We ran r²SCAN+rVV10 on Ag(001) on LiNbO3(11−20) (lithium niobate structure) and found that its interface spacing is 2.14 Å.

We ran r²SCAN+rVV10 with HSE06 band edges on Fm-3m Pd(110) on P-4m2 Ga2AsP(100) [zincblende (110)] (remark: this method failed a lab check: a barrier's change between two metals on one substrate) and found that its n-SBH is 1.12 eV and its p-SBH is 0.64 eV.

We ran DFT (r2SCAN) on Mo5Si3 on a c-BN(001) substrate and found that its interfacial energy γ is 4.16 J/m2.

We ran r²SCAN+rVV10 on Cu(111)/BaO-terminated BaZrO3(001) (cubic perovskite type) (remark: this method failed a lab check: a work of adhesion's change between two substrates) and found that its ideal work of separation is 0.84 J/m2, its work of adhesion (capped at twice the metal surface energy) is 0.84 J/m2 and its Young–Dupré contact angle is 123 °.

When Fm-3m Li2O(111) on Fd-3m MgAl2O4(111) is calculated with r²SCAN+rVV10, the ideal work of separation is 2.90 J/m2, the minimum atom–atom distance between film and substrate is 1.71 Å and the interface dipole potential is 0.47 eV.

We ran r²SCAN+rVV10 with HSE06 band edges on a vertical In2Se3-oct/GaSe heterostructure of monolayers and found that its electron barrier from GaSe into In2Se3-oct is -1.919 eV.

When the NdPt2(110)/K2SnCl6(110) interface is calculated with r²SCAN+rVV10 (remark: this method failed a lab check: work of separation), the ideal work of separation is 1.69 J/m2.

When F-43m InP(110) on F-43m GaSb(110) is calculated with r²SCAN+rVV10 with HSE06 band edges (remark: this method missed its lab check), the electron barrier from GaSb into InP is -0.30 eV.

We ran DFT (r2SCAN) on largely disordered CaW on amorphous Al2O3 with 2 O/nm² between them (remark: a learned potential made the glass; this method failed its lab check) and found that its effective gate work function φ_m,eff is 3.264 eV.

We ran DFT (r2SCAN) on ZrGe2 on a diamond(110) substrate and found that its interfacial energy γ is 3.50 J/m2.

When the InAs1−xSbx (x = 0.75)/In0.875Al0.125As0.375Sb0.625 heterojunction on a (001) InAs0.25Sb0.75 substrate is calculated with HSE06 with spin–orbit coupling (remark: a layer has next to no gap), the electron barrier from InAs0.25Sb0.75 into In0.875Al0.125As0.375Sb0.625 is 0.074 eV, the hole barrier from InAs0.25Sb0.75 into In0.875Al0.125As0.375Sb0.625 is 0.030 eV, the theoretical band gap of InAs0.25Sb0.75 is -0.051 eV and the theoretical band gap of In0.875Al0.125As0.375Sb0.625 is 0.053 eV.

We ran r²SCAN+rVV10 with HSE06 band edges on Cm AlGa3N4(010) [wurtzite (11-20)] on F-43m ZnSe(110) and found that its hole barrier from AlGa3N4 into ZnSe is -0.58 eV and its electron barrier from ZnSe into AlGa3N4 is 0.81 eV.